Within HISS, interstitial H near the interface of amorphous Al2O3 on β-Ga2O3(-201) (4.2 Å into the amorphous Al2O3 from interface 2, bonded to 1 O at charge +1, bonded to 2 Al at charge -1) (remark: one site in one model; shallow levels aren't counted) is found to have a stable charge across the gap of β-Ga2O3 of 1 e. The band of the Pt-O stretch of O bonded to Pt and Ru (mixed with the symmetric Pt-O stretch of O bonded to three Pt; 2 modes per cell) at the reacting site after the step RuO4 → RuO3* + O* on bare platinum (111) substrate (in-plane cell area of 1.1 nm²) was studied in PBEsol (remark: not checked against measurements; the product may have lower forms), where its IR intensity per cell with the field normal to the surface equals 1.7 km/mol. One impact of a neutral 35 eV Ar atom on Si(100)-(2×1), with one Br on each dimer atom (incident along the normal, aimed at a point 0.1 Å from the highest atom, which is Br, on a line that passes 0.10 Å from Br 2.1 Å above the top and 0.70 Å from Si at the top, slab at 0 K, depths below the host's highest atom, negative above it) was studied in r2SCAN molecular dynamics (remark: one trajectory, not a mean), where its increase in potential energy at t = 1 fs equals -0.01 eV, its increase in potential energy at t = 6 fs equals 0.03 eV, its increase in potential energy at t = 11 fs equals 0.69 eV, its increase in potential energy at t = 16.2 fs equals 5.55 eV, its increase in potential energy at t = 23.7 fs equals 24.53 eV and its increase in potential energy at t = 26.3 fs equals 17.21 eV. the aqueous Si(OH)3-F + H2O reaction (Si-F cleavage) (no further explicit solvent waters, etchant at 1 M, associative pathway) was studied in B3LYP-D4/C-PCM (remark: this method missed its lab check), where its ΔG at 25 °C from the lower to the upper of the two points defining the ωB97M-V barrier equals 131.3 kJ mol⁻¹. on Ni(111), the step Ni(CH3N(CH3)CH2CHN(CH3)CH3)(a) → Ni(a) + CH3N(CH3)CH2CHN(CH3)CH3(a) was studied in harmonic transition-state theory on RPBE//rev-vdW-DF2, where its log10 k_fwd (s⁻¹) at 200 °C equals -4.3, its log10 k_fwd (s⁻¹) at 300 °C equals -1.6, its log10 k_fwd (s⁻¹) at 400 °C equals 0.3 and its base-10 logarithm of the per-site reverse rate constant in s⁻¹ at 300 °C and unit coverages equals 9.4. Within optB88-vdW//rev-vdW-DF2, the reaction Ir(CH2CHCHCH2)(Cp)* → Ir(CH2CHCHCH2)* + (Cp)* on Ir(111) precovered with 5.6 CO per nm² (in-plane cell area 1.61 nm²) (remark: the same calculation in rev-vdW-DF2 missed its lab check on clean surfaces' barriers; the saddle is mainly another motion than the bond's breaking) is found to have an activation energy from the adsorbed reactant of 1.10 eV. Within PBEsol on HSE06 geometries, a zirconium dopant on a hafnium site adjacent to an interstitial copper atom in monoclinic HfO2 (charge +2, spin 1/2, about C1 symmetry, nucleus: Cu with 4 O at 1.90 to 1.91 Å and 2 Hf at 2.55 Å, part of the defect and with the most spin) (remark: not checked against measurements) is found to have a ⁶³Cu quadrupole coupling constant C_Q of 9.18 MHz. A Ga atom (bonded to 4 O; 2.88 Å from the defect) at interstitial H (charge -1; as H on metal; nearest metals Zn at 1.6 Å, Ga at 2.9 Å, Zn at 3.0 Å, Zn at 3.2 Å and Ga at 3.4 Å) in amorphous Ga-Zn mixed oxide with a molar Ga-to-Zn ratio of 1:2 was studied in HSE06 on r2SCAN geometries (remark: such values missed their lab check; a learned potential made the glass; usually not the lowest form at this charge), where its gallium-71 quadrupolar coupling C_Q equals 18.0 MHz. a free pair of neutral osmium and iridium atoms (lowest unrestricted SCF solution located) was studied in scalar-relativistic r2SCAN, where its ⟨S²⟩(R = 1.6 Å) equals 0.76, its ⟨S²⟩(R = 1.8 Å) equals 3.78 and its ⟨S²⟩(R = 2 Å) equals 8.81. The band of the up-and-down vibration of H bonded to three Mo (mixed with the in-plane vibration of H bonded to three Mo; one mode per cell) at the reacting site after the step EtSH → SEt* + H* (EtSH dissociates at a bond to H) on bare molybdenum (110) substrate (in-plane cell area of 1.1 nm²) was studied in r2SCAN+rVV10 (remark: not checked against measurements; the product may have lower forms), where its IR intensity per cell with the field normal to the surface equals 0.4 km/mol. an O vacancy near the HfO2-on-Ge(001) interface after H addition to the defect (in amorphous HfO2, 0.4 Å from interface 1, where the upper (001) face of Ge meets HfO2) was studied in HSE06 (remark: one site in one model; a nearby site is lower; a lower state of another sort isn't counted; includes a wider rearrangement of the stack; a lower structure may be missing; a broken-symmetry spin state; not checked against measurements), where its detachment energy of hydrogen as a free atom, with the charge state staying at +2 equals 3.90 eV. Within optB88-vdW//rev-vdW-DF2, NH3(ads) → NH2(ads) + H(ads) on C54-TiSi2(131) (Si/Ti termination, a < b < c) (remark: not checked against measurements) is found to have a reaction energy E_rxn, non-interacting separate adsorbates of 0.09 eV. Within r²SCAN, a Ga atom (bonded to 5 O; to 4 O without the defect; 3.85 Å from the defect) at interstitial H (charge -1; as a hydroxyl; nearest metals Ga at 2.5 Å, In at 2.7 Å, Ga at 2.8 Å, Ga at 3.0 Å and In at 3.1 Å) in amorphous In-Ga oxide (In:Ga = 1:2) (remark: such values missed their lab check; a learned potential made the glass; metals trap two of the electrons, and in HSE06 such forms are almost never as stable as charge +1; the sign means little, as η is near 1) is found to have a gallium-71 quadrupolar coupling C_Q of -14.5 MHz and a quadrupole asymmetry parameter η of 0.99. A Cl atom (in Cl3Si; bonded to Si, and to Al of the surface; one of 2 alike) of the adsorbed product of the step SiCl3* → SiCl2* + Cl* (earlier: Si2Cl6 dissociates at its bond to SiCl3; SiCl3 = trichlorosilyl) on bare α-Al2O3(0001) (coverage 0.73 per nm²) was studied in HSE06 ΔSCF on r2SCAN+rVV10 geometries (remark: its lab check passed, but had no case like this; the product may have lower forms), where its E_B(Cl 2p3/2) (adsorbate-free surface E_vac = 0, calibrated to one experimental line) equals 204.31 eV. Fe impurity in Nb4N3 (I4/mmm) (element-rich limits at μ_i = μ_i(pure element) or where a vacancy formation energy reaches zero, other compounds neglected) was studied in optB86b-vdW on r2SCAN geometries (remark: the same calculation in r2SCAN missed its lab check), where its activation energy for Nb-vacancy-mediated diffusion at equilibrium under Nb-rich conditions, referenced to the most stable site equals 5.12 eV and its activation energy for Nb-vacancy-mediated diffusion at equilibrium under N-rich conditions, referenced to the most stable site equals 3.11 eV. the aqueous InCl2(H2O)-AsH2 + H3PO4 reaction (In–As cleavage, InAs cluster model) (1 M etchant, 3 more waters treated explicitly, bond from the metal to the incoming group forms first) was studied in ωB97M-V/C-PCM//B3LYP-D4 (remark: this method missed its lab check; the change with temperature is unreliable; the metal has fewer neighbors than in many solids, so may react far more easily than its film; the metal may hold too few waters; ωB97M-V's barriers on metals are below measured ones), where its log10 of the pseudo-first-order Eyring rate constant per bond in s⁻¹ at 80 °C and 1 mol/L etchant equals 3.2 and its log10 of the pseudo-first-order Eyring rate constant per bond in s⁻¹ at 160 °C and 1 mol/L etchant equals 3.3. ruthenium substituted for nickel at the (101) twin boundary in MnP-structured NiSi (0.99 solutes per nm² of boundary) was studied in r²SCAN (remark: a lower structure may exist; the solute's site lies off the boundary plane), where its minimum Ru-Si internuclear distance equals 2.31 Å, its minimum Ru-Ni internuclear distance equals 2.66 Å, its net Bader charge of the Ru solute atom equals -1.14 e and its additional expansion perpendicular to the boundary plane vs. the clean boundary equals 0.03 Å. Within DD-r2SCAN, a rhenium dopant on an aluminum site in 2H-AlN (spin state with total moment 1 μB for defect charge +3 and 2 μB for defect charge +2) (remark: such values missed their lab check) is found to have a vertical luminescence energy for conduction-band electron capture, initial defect charge +3 of 4.95 eV, a vertical photoionisation energy for electron release from charge state +2 of 6.53 eV, a vertical PL energy, valence band hole captured by the defect at q = +2 of 0.12 eV and a Franck-Condon photoionization energy for hole release from charge +3 of 1.70 eV. Within LAK ΔSCF on r2SCAN geometries, an O atom (neighbours Zn at 1.87 Å (which has 4 O), Zn at 1.97 Å (4 O), Zn at 2.03 Å (4 O), In at 2.23 Å (5 O); 3.72 Å from the defect) at an O vacancy (charge +2; the missing O was bonded to 1 In and 3 Zn; nearest metals Zn at 2.0 Å, Zn at 2.0 Å, In at 2.4 Å, Zn at 2.5 Å and Zn at 2.9 Å) in a-In–Ga–Zn–O with cation ratio In:Ga:Zn = 1:3:6 (remark: not checked against measurements; a learned potential made the glass; without the cell's charged background, about 0.2 eV higher per unit of positive charge) is found to have a ΔBE(O 1s) relative to the O mean in the defect-free film of 0.07 eV. Si diffusion along the coherent interface of W(001) with TiN(001) (matched at 1:1 surface cells, rotated by 0°, TiN strained by 5.9% and 5.9%) was studied in RPBE (remark: the same calculation in r2SCAN missed its lab check; an idealized interface), where its energy of substitutional Si relative to the lowest-energy Si configuration there equals 0.00 eV and its energy of the Si–vacancy complex on W sites above the most stable Si configuration there equals 2.76 eV. Cr migration by the interstitial mechanism in α-quartz GeO2 (P3121) (path: the lowest for long-range travel along one line, charge +3) was studied in PBEsol (remark: a rival form or path lies close; not checked against measurements), where its volume of migration, defined as +∂E_m/∂p equals 5.6 Å³. Within HSE06 on r2SCAN+rVV10 geometries, tetragonal (P42/nmc) HfO2 with Y on 6.25% of the cation sites and W on 3.12% of the cation sites (stress-free, one quasi-random Hf29Y2WO64 cell) (remark: the same calculation in r2SCAN+rVV10 missed its lab check) is found to have a relative energy with respect to the ferroelectric Pca2_1 phase of 43.7 meV per formula unit. An ordered monolayer of the phosphonic acid C6H7O3P (R-PO(OH)2 → RPO3* + H2, R = phenyl) on adsorbate-free Al(111) surface (2-molecule cell, 4.84 molecules/nm²) was studied in r2SCAN+rVV10 on rev-vdW-DF2 geometries (remark: not checked against measurements), where its substrate work function before coating equals 4.17 eV. Within transition-state theory on HSE06-D3(BJ)//r2SCAN+rVV10 with a ωB97M-V cluster correction, the etch step (*N)2(*NH)SiF + HF(g) + HF(g) → (*N)(*NH)SiF2 + *NH + HF(g) (HF breaking the Si-N back bond (to *N), with a second HF as the proton's relay) on β-Si3N4(0001) with 6.0 × 10¹⁴ F/cm² and 6.0 × 10¹⁴ NH/cm² (simulation cell of 1.50 nm²) (remark: r2SCAN+rVV10 missed its lab check on barriers; the saddle may be that of another motion; this method's largest rise lies between other states) is found to have a log10 of the rate constant in s⁻¹ for reaction from the adsorbed state at 25 °C of -4.5, a log10 of the rate constant in s⁻¹ for reaction from the adsorbed state at 250 °C of 2.3 and a log10 of the rate constant in s⁻¹ for reaction from the adsorbed state at 600 °C of 5.9. Within rev-vdW-DF2, the reaction Ru(chd)(CO)3* → Ru(CO)3* + chd* on Ru(0001) precovered with 7.5 CO per nm² (1.59 nm² cell, chd: 1,3-cyclohexadiene) (remark: this method missed its lab check on clean surfaces' barriers; the barrier may be too high, as the path starts above the reactants' lowest state; the path may rise further; only an estimate, as no saddle converged) is found to have an activation energy from the adsorbed reactant of 2.63 eV and an energy of the activated complex relative to the reactant in the gas phase of -0.76 eV. Ga on As's site next to Zn on Ga's site in zinc-blende GaAs (F-43m) (charge 0, spin 1/2, about Cs symmetry, nucleus: Ga with 4 As at 2.45 to 2.46 Å, 6.16 Å from the atom with the most spin, mean of 2 alike) was studied in DD-PBE0 on HSE06 geometries (remark: probably depends on the cell's size), where its Voronoi spin population of the atom equals 0.016 electrons. Within rev-vdW-DF2//r2SCAN+rVV10, the etch reaction 1/2 Fe2O3(s) + 3 HCOOH(g) → Fe(HCOO)3(g) + 1.5 H2O(g) of solid Fe2O3 (R-3c) (remark: only r2SCAN+rVV10 has a lab check's verdict; the last uptake includes an O atom's return to its site) is found to have a total reaction energy per atom removed of 1.07 eV. Within ωB97M-V/SMD//B3LYP-D4 with no outer waters, the aqueous conversion of [La(C2H4NO2)(OH)(H2O)7]⁺ (tricapped trigonal prismatic, singlet, ligand bound by 1 carboxyl O) to [La(C2H4NO2)(OH)(H2O)3]⁺ (octahedral, singlet, ligand bound by 1 amine N and 1 carboxyl O) (balanced by liquid water; ligand, in any protonation state: glycinate) (remark: not checked against measurements) is found to have a standard Gibbs energy change (ΔG°, 25 °C) of -12.0 kJ mol⁻¹. Within DD-PBE0 on HSE06 geometries, a germanium dopant on an indium site adjacent to a magnesium dopant on an indium site in bixbyite In2O3 (charge +1, spin 1/2, on the In site with 6 O at a mean 2.18 Å and the In site with 6 O at a mean 2.19 Å, about C1 symmetry, nucleus: Ge with 6 O at 1.91 to 1.98 Å, part of the defect, 5.12 Å from the atom with the most spin) (remark: a lower, rearranged state exists) is found to have a ⁷³Ge NQCC (eQV_zz/h) of -11.8 MHz and a Voronoi spin population of the atom of 0.000 electrons. An O atom (bonded to 1 In, 1 Ga and 1 Zn; 2.82 Å from the defect) at an O vacancy holding one H (charge +1; as H on metal; the missing O was bonded to 1 Ga and 3 Zn; nearest metals Zn at 1.8 Å, Zn at 1.8 Å, Zn at 2.2 Å, Ga at 2.7 Å and Zn at 3.3 Å) in a-In–Ga–Zn–O with cation ratio In:Ga:Zn = 1:1:2 was studied in HSE06 on r2SCAN geometries (remark: such values missed their lab check; a learned potential made the glass), where its C_Q (e²qQ/h) of ¹⁷O equals 4.00 MHz. Within HSE06, a nitrogen dopant on a carbon site adjacent to a silicon vacancy defect in 4H-SiC (hk configuration, C(h) and Si(k) sites, total magnetic moment 1 μ_B for q = 0 and 2 μ_B for q = -1) (remark: may be a broken-symmetry spin state; such values missed their lab check) is found to have a ΔE_rel at q = 0, initial geometry q = -1 of 0.27 eV, a S_HR in charge state 0, from the geometry of charge state -1 of 4.0, an effective phonon energy ħΩ in charge state 0, along the 0/-1 configuration coordinate of 56 meV, a ΔE_rel at q = -1, initial geometry q = 0 of 0.26 eV, a S_HR in charge state -1, from the geometry of charge state 0 of 3.9 and an effective phonon energy ħΩ in charge state -1, along the 0/-1 configuration coordinate of 55 meV. An O atom (neighbours Ga at 1.85 Å (which has 4 O), Ga at 1.97 Å (5 O), In at 2.07 Å (4 O)) in amorphous In-Ga mixed oxide with a molar In-to-Ga ratio of 1:5 (no defects, quench #7) was studied in r2SCAN ΔSCF (remark: not checked against measurements; a learned potential made the glass), where its ΔBE(O 1s) relative to the O mean in the defect-free film equals 0.22 eV.